According to LDA, WMo₂CrN₄ (P-3m1, No. 164) has a density of states within about 0.2 eV of the Fermi level of 0.470 states/eV per atom, a shear modulus (Hill average) of 241.5 GPa, a Young's modulus (Hill average) of 604.7 GPa, an elastic constant C11 of 688.3 GPa, an elastic constant C12 of 239.5 GPa and an elastic constant C13 of 242.1 GPa.
At the PBE level, epsilon-tantalum mononitride (P-62m, No. 189) shows a density of states within about 0.2 eV of the Fermi level of 0.090 states/eV per atom.
At the PBE+D3(BJ) level, a sheet of WReSe4 (Cm) (2 layers) shows a density of states within about 0.2 eV of the Fermi level of 0.395 states/eV per atom.
At the PBEsol level, Ni₃Sn (Pmmn, No. 59) (remark: doubtful) shows a density of states within about 0.2 eV of the Fermi level of 0.629 states/eV per atom.